Simulation summary

When one impact of a neutral 50 eV Ar atom on Cl-modified Si(100) (10.2 Cl nm⁻² added to the bare p(2×2) buckled-dimer reconstruction) (incident along the normal, aimed at a point 0.1 Å from the highest atom, which is Cl, on a line that passes 0.10 Å from Cl 1.0 Å above the top and 1.68 Å from Si at the top, slab at 0 K) is calculated with r2SCAN (remark: not checked against measurements; not converged with the k-mesh; a longer run might end differently; one trajectory, not a mean), the net impact-induced energy change after slab relaxation, counting departed species at rest and taking the unimpacted slab plus free projectile as zero is 7.22 eV.

We ran RPBE on r2SCAN geometries on one impact of a neutral 25 eV Ar atom on bare a-Al2O3 (incident along the normal, aimed at a point 0.1 Å from the highest Al atom, on a line that passes 0.10 Å from Al 0.5 Å below the top and 1.69 Å from O at the top, slab at 0 K) (remark: not checked against measurements; one trajectory, not a mean; a learned potential made the glass) and found that its net impact-induced energy change after slab relaxation, counting departed species at rest and taking the unimpacted slab plus free projectile as zero is 0.53 eV.

When one impact of a neutral 50 eV Ar atom on Mo(110), with half a layer of O in threefold hollows (2×1) (incident at 30° from the normal, on a line that passes 0.18 Å from Mo at the top and 1.82 Å from O 1.1 Å above the top, slab at 0 K) is calculated with r2SCAN+rVV10 on r2SCAN geometries (remark: not checked against measurements; one trajectory, not a mean), the net impact-induced energy change after slab relaxation, counting departed species at rest and taking the unimpacted slab plus free projectile as zero is 0.43 eV.

We ran RPBE on r2SCAN geometries on one impact of a neutral 25 eV Kr atom on Cl-terminated Si0.5Ge0.5(100)-(2×1) (one Cl per dimer atom) (incident along the normal, on a line that passes 0.53 Å from Cl 2.0 Å above the top and 1.22 Å from Ge at the top, slab at 0 K) (remark: not checked against measurements; one trajectory, not a mean) and found that its net impact-induced energy change after slab relaxation, counting departed species at rest and taking the unimpacted slab plus free projectile as zero is 5.12 eV.

When one impact of a neutral 25 eV Ar atom on fluorinated monoclinic HfO2(-111), with 18.3 F per nm², after adding 3.1 HF per nm² (incident along the normal, on a line that passes 1.60 Å from F 2.5 Å below the top and 0.76 Å from F 3.6 Å below the top, slab at 0 K) is calculated with RPBE on r2SCAN geometries (remark: not checked against measurements; one trajectory, not a mean; too near zero to tell its sign), the net impact-induced energy change after slab relaxation, counting departed species at rest and taking the unimpacted slab plus free projectile as zero is 0.17 eV.

We ran RPBE on r2SCAN geometries on one impact of a neutral 25 eV Ar atom on amorphous SiO2 functionalized with 2.1 trimethylsilyloxy and 2.1 OH groups per nm² (incident along the normal, aimed at a point 0.1 Å from the highest Si atom, on a line that passes 1.55 Å from H 1.8 Å above the top and 1.67 Å from H 1.9 Å above the top, slab at 0 K) (remark: not checked against measurements; a longer run might end differently; one trajectory, not a mean; a learned potential made the glass) and found that its net impact-induced energy change after slab relaxation, counting departed species at rest and taking the unimpacted slab plus free projectile as zero is 3.56 eV.

When one impact of a neutral 5 eV Cl atom on pristine W(110) (incident along the normal, on a line that passes 0.87 Å from W at the top and 0.84 Å from W 2.1 Å below the top, slab at 0 K) is calculated with r2SCAN (remark: not checked against measurements; a longer run might end differently; one trajectory, not a mean), the irreversible energy change: relaxed slab with the Cl and all ejecta at rest, over the untouched slab and the free projectile is -4.14 eV.

When one impact of a neutral 25 eV N atom on rearranged form of bare β-Si3N4(0001) (incident along the normal, on a line that passes 1.78 Å from N 0.8 Å below the top and 0.46 Å from Si 1.9 Å below the top, slab at 0 K) is calculated with PBEsol on r2SCAN geometries (remark: not checked against measurements; one trajectory, not a mean), the irreversible energy change: relaxed slab with the N and all ejecta at rest, over the untouched slab and the free projectile is -2.02 eV.

When one impact of a neutral 25 eV Ar atom on bare a-InGaZnO4 (incident along the normal, on a line that passes 0.86 Å from O 2.0 Å below the top and 1.02 Å from Zn 2.0 Å below the top, slab at 0 K) is calculated with r2SCAN+rVV10 on r2SCAN geometries (remark: not checked against measurements; one trajectory, not a mean; a learned potential made the glass), the net impact-induced energy change after slab relaxation, counting departed species at rest and taking the unimpacted slab plus free projectile as zero is 1.43 eV.